DFT results

Formula; Space group; Theory; Mean density of states in a window of roughly ±0.2 eV centred on EF [states/eV per atom]
orthorhombic BaSrCo₂Ga₂Sn₄; No. 38; r2SCAN+rVV10; 0.616